Calculated properties

crystal & space group & theory & result \\
\hline
Zr-Ag-Zn compound Zr$_{4}$AgZn$_{3}$ & P4/mmm, tetragonal & r2SCAN & ε″ (interband, 3 eV) 14; ε″ (interband, 5 eV) 7.0 \\
Fe2CoInN & P4/mmm & r2SCAN & ε″ (interband, 3 eV) 14; ε″ (interband, 5 eV) 10 \\
Mg-Sn compound MgSn$_{2}$ & Fddd, orthorhombic & r2SCAN & ε″ (interband, 3 eV) 9.5; ε″ (interband, 5 eV) 1.8 \\
BaCu$_{2}$SbAs & P4/nmm, tetragonal & r2SCAN & ε″ (interband, 0.5 eV) 52; ε″ (interband, 0.75 eV) 29; ε″ (interband, 1 eV) 12; ε″ (interband, 1.25 eV) 6.4; ε″ (interband, 1.5 eV) 5.5; ε″ (interband, 2 eV) 5.5 \\